DFT results

## amorphous oxide of In and Ga in the atomic ratio 3:1, Ga atom (bonded to 6 O at 1.90 to 2.17 Å), defect-free, melt-quenched sample 7
r2SCAN meta-GGA results
remark: such values missed their lab check; a learned potential made the glass
quadrupole coupling C_Q of ⁷¹Ga: -11.7 MHz
field-gradient asymmetry η: 0.31

## 4H-SiC, complex of fluorine on the carbon site and vanadium on the silicon site, 4H polytype, charge +3, spin 1/2, on the quasi-cubic site of C and the quasi-cubic site of Si, about C1 symmetry, nucleus: Si with 4 C at 1.85 to 1.95 Å and 1 V at 2.58 Å, 2.58 Å from the atom with the most spin
HSE06 hybrid DFT results
remark: the isotropic part lacks core polarization
isotropic ²⁹Si hyperfine coupling a: -14.1 MHz
axial ²⁹Si hyperfine coupling b (A∥ = a + 2b): 0.49 MHz

## O out-diffusion at the Si/Ti-terminated TiSi(210) surface, axes b < c < a, the most weakly bound atom of an adsorbed layer of 5.1 O atoms/nm² (5 per cell), with the others left on the surface, from its most stable site 2.15 to 4.3 Å deep to that up to 2.15 Å deep
BEEF-vdW on rescaled rev-vdW-DF2 geometries results
remark: not checked against measurements; not the effective barrier, as the route passes a lower minimum that would trap the atom
energy of the saddle point relative to the starting site (without zero-point energy): 0.66 eV

## α-quartz GeO2 in P3121, Y on Ge's site, charge +1, spin 1, about C1 symmetry, nucleus: Y with 7 O at 2.01 to 2.87 Å, part of the defect, 3.27 Å from the atom with the most spin
HSE06 hybrid DFT results
remark: a lower, rearranged state exists; the ground state is unsure; the isotropic part lacks core polarization
principal ⁸⁹Y hyperfine value (smallest in size): 2.69 MHz
principal ⁸⁹Y hyperfine value (middle in size): 2.78 MHz
principal ⁸⁹Y hyperfine value (largest in size): 2.91 MHz

## Ru(0001), with a full layer of H in fcc hollows, C atom (in C8H22N2Si; bonded to 3 C and N; C-C 1.52 to 1.53 Å, C-N 1.54 Å) of reacted SiH2(NHtBu)2 (turned into C8H23N2Si (with H from the slab, on Ru)), coverage 0.63 per nm²
RPBE ΔSCF on r2SCAN+rVV10 geometries results
remark: its lab check passed, but had no case like this; other products may be lower; the hole is probably overscreened in this small cell; a charge-transfer final state, so the main line may lie higher
core-level C 1s binding energy (from the Fermi level, calibrated to one measured line): 287.23 eV

## InN, point defect Ti(In), q = +1, defect density 1×10²⁰ cm⁻³, without phonon-carrier scattering
PBEsol (partly with r2SCAN force constants) + T-matrix and Boltzmann transport results
remark: the same calculation in r2SCAN missed its lab check on dopants that give free carriers; the defect's scattering is probably a little low; from a small supercell, whose images affect the defect strongly; the host's gap nearly or wholly closes in this functional
lattice thermal conductivity at 300 K (perpendicular to c): 63.5 W/(m K)
lattice thermal conductivity at 300 K (along c): 67.5 W/(m K)

## wurtzite Al0.86Sc0.14N(0001) capacitor with W-terminated WN(0001) electrodes under short-circuit boundary conditions, film thickness: 8 cation planes, alloy order: zigzag minority-cation chains, electrodes: NiAs-type WN strained to the film, interfaces: abrupt, single domain
spin-polarized r2SCAN+rVV10 on geometries relaxed without spin results
remark: the same calculation in r2SCAN+rVV10 missed its lab check; includes any change in the interface's bonding
change in the electron barrier on polarization switching (pointing away from the electrode minus toward it): -0.75 eV

## wurtzite GaN in P63mc, B on Ga's site next to interstitial N, charge -1, Cs symmetry, local vibrational mode: the 10th highest of 10, in a phonon gap
r2SCAN meta-GGA results
remark: its lab check passed, but had no case like this
harmonic wavenumber: 369 cm-1
harmonic wavenumber (¹⁰B in place of ¹¹B at the defect's B): 370 cm-1
harmonic wavenumber (¹⁵N in place of ¹⁴N at the defect's N): 367 cm-1

## bixbyite In2O3, Mg(In)-Zr(In) pair, charge 0, on the In site with 6 O at 2.18 Å and the In site with 6 O at 2.13 to 2.23 Å, atom: Mg with 6 O at 2.11 to 2.23 Å, part of the defect
PBEsol ΔSCF on r2SCAN geometries results
remark: such values missed their lab check, which had only other elements; the frozen core may make Mg's shifts 10 to 20% too large
core-level Mg 2p binding-energy shift (relative to Mg on In's site at charge -1): 0.48 eV

## near-interface Si dangling bond (back bonds: 2 Si, 1 O) in HfO2 on Si(001), 0.4 Å into the Si from interface 1, the upper (001) face of Si against HfO2, total charge +1, reaction: Si-H → bare Si + H in a nearby bond
r2SCAN meta-GGA results
remark: one path at one site in one model; only H's modes are counted; the same calculation in HSE06 missed its lab check
zero-point correction to the forward barrier (with hydrogen): -0.072 eV
zero-point correction to the forward barrier (with deuterium): -0.051 eV
zero-point correction to the reverse barrier (with hydrogen): -0.055 eV
zero-point correction to the reverse barrier (with deuterium): -0.039 eV
zero-point correction to the reaction energy (with hydrogen): -0.017 eV
zero-point correction to the reaction energy (with deuterium): -0.012 eV

## gas-phase dissociative electron attachment e⁻ + TiCl3(dmp) → TiCl3 + dmp⁻, dmp: 3-dimethylaminopropyl
r2SCAN-D4//ωB97X-D3(BJ) results
remark: not checked against measurements
thermochemical threshold energy at 0 K: 2.90 eV

## water attack on cluster-modeled TiO2 (Ti(OH)3-OTi(OH)3) with Ti-O bond rupture in aqueous solution, +3 explicit H2O, pure H2O, hydrolysis
ωB97M-V/C-PCM//B3LYP-D4 results
remark: this method missed its lab check; the change with temperature is unreliable; the metal has fewer neighbors than in many solids, so may react far more easily than its film; the metal may hold too few waters; ωB97M-V's barriers on metals are below measured ones; forms with a further bridge, which can be much lower, were left out
log10 of the Eyring rate per bond in s⁻¹ (80 °C, in pure water): 4.4
log10 of the Eyring rate per bond in s⁻¹ (160 °C, in pure water): 4.4

## step SiH4* → SiH3* + H* on hfac-precovered Ir(211) (1.6 hfac/nm²), 1.82 nm² cell, hfac: hexafluoroacetylacetonate
rev-vdW-DF2 results
remark: this method missed its lab check on clean surfaces' barriers; it may split as it lands; the saddle is mainly another motion than the bond's breaking; a reactant or product has no intact minimum
activation barrier from the adsorbed reactant: 0.18 eV

## amorphous InGaZnO4 with 6.9 OH per nm², band of the rock of CH2 bonded to C and Zn (mixed with the rock of CH3 bonded to C; one mode per cell) at the reacting site before the step O-H* + O-ZnEt* → (O)2Zn* + C2H6 (earlier: ZnEt2 binds at O-H and loses Et as C2H6), 1.2 nm² cell
r2SCAN+rVV10 results
remark: one small patch, and a learned potential made the glass
share of the named motion in the band: 72 %

## W segregated to the coincidence interface between Rh(111) and N-terminated wurtzite AlN(000-1), 0.75 nm² of interface per solute atom, surface cell ratio 4:3, relative rotation 30°, residual AlN strain -0.1% / -0.1%
RPBE results
remark: not checked against measurements; an idealized interface, with no sites tried inside the AlN
segregation energy from a substitutional site in bulk Rh (negative if bound) (most stable site): -0.26 eV

## amorphous oxide of In and Ga in the atomic ratio 1:5, O atom (neighbours Ga at 1.83 Å (which has 4 O), Ga at 2.01 Å (5 O), In at 2.24 Å (5 O); 3.27 Å from the defect) at an O vacancy (charge 0; the missing O was bonded to 2 In and 2 Ga; nearest metals In at 2.0 Å, In at 2.0 Å, Ga at 2.1 Å, Ga at 2.5 Å and Ga at 3.1 Å), convolved with a 1 eV broadening function, energies calibrated on the observed peak of ZnO
LAK with a full core hole on r2SCAN geometries results
remark: not checked against measurements; a learned potential made the glass
peak cross-section of the O K-edge absorption (1st of 2 peaks): 1.23 Mb
peak cross-section of the O K-edge absorption (2nd of 2 peaks): 0.65 Mb

## reaction Hf(CpH)(NH2)CpCl* → Hf(CpH)(NH2)(Cp)* + Cl* on Hf/N-terminated HfN(100)
harmonic transition-state theory on RPBE//rev-vdW-DF2 results
log10 of the forward rate constant in s⁻¹ (200 °C): 10.5
log10 of the forward rate constant in s⁻¹ (300 °C): 10.9
log10 of the forward rate constant in s⁻¹ (400 °C): 11.2
log10 of the backward rate constant in s⁻¹ (300 °C, per site at unit coverages): 7.4

## chlorinated monoclinic HfO2(-111) with 2.3 terminal and 6.9 bridging Cl per nm², recoil ejection of HfCl from the surface, HfCl kicked collectively along the outward normal, 5 Hf–O + 1 Hf–Cl bonds to the surface, Hf depth 2.30 Å below the top atom, cell area 1.31 nm², 0 K
PBEsol on r2SCAN geometries results
remark: not checked against measurements
frozen-atom removal energy (to take neutral HfCl far away with every atom frozen): 19.04 eV

## oxygen vacancy with H added, close to the interface between Al2O3 and As-terminated In0.5Ga0.5As(001), interface 1 (upper In0.5Ga0.5As(001), As-terminated, against Al2O3) + 5.2 Å into a-Al2O3
r2SCAN meta-GGA results
remark: one site in one model; not checked against measurements
binding energy (positive if bound) relative to a free H atom (charge +1 before and after): 3.55 eV

## monoclinic ZrO2 in No. 14, Ta(Zr)-O(i) pair, charge 0, spin 1/2, about C1 symmetry, nucleus: Zr with 8 O at 2.05 to 2.39 Å, 2.19 Å from the atom with the most spin
PBEsol on HSE06 geometries results
remark: this charge is never the stable one; the isotropic part lacks core polarization
axial ⁹¹Zr hyperfine coupling b (A∥ = a + 2b): 0.34 MHz

## β-Si3N4 in P63/m, C on Si's site next to Mg on Si's site, charge -1, spin 1/2, about C1 symmetry, nucleus: Si with 4 N at 1.70 to 1.75 Å, 1.7 Å from the atom with the most spin
PBEsol on HSE06 geometries results
net spin on the atom (in its Voronoi cell): 0.012 electrons

## AlN, Ge(Al)-Va(N) pair, net spin moment: 1 μB for charge -1, 0 μB for charge -2, metastable defect configuration for charge -1
HISS + one-dimensional multiphonon theory with HSE06 coupling results
remark: one charge is never the lowest (negative U); other routes probably dominate; depends on where the coupling is taken; such values missed their lab check badly, and real capture can be far faster
direct multiphonon capture cross-section at 300 K (electron capture at charge -1): 8.6e-22 cm²

## structurally distorted (100)-oriented cubic TaN with a bare surface, surface Ta atom (bonded to 5 N, and to C of the adsorbate; 0.6 Å below the adsorbate-free surface's top heavy atom; one of 2 alike) beside intact adsorbed thiophene, coverage = 0.65/nm2
PBEsol ΔSCF on r2SCAN+rVV10 geometries results
remark: its lab check passed, but had no case like this; the thin slab distorts; the surface is metastable, as it has a lower form; the slab is probably too thin, so it may be 0.4 eV off; its calibration, in a metal, may not carry over
core-level Ta 4f7/2 binding energy (from the Fermi level, calibrated to one measured line): 23.66 eV

## NO/Cu2O(111), clean surface, not dissociated, surface concentration 0.81E14 cm-2
r2SCAN+rVV10 results
remark: not checked against measurements; distant slab atoms move, so it may depend on the cell's size; the surface is metastable, as it has a lower form
adsorption energy (negative if bound): -1.29 eV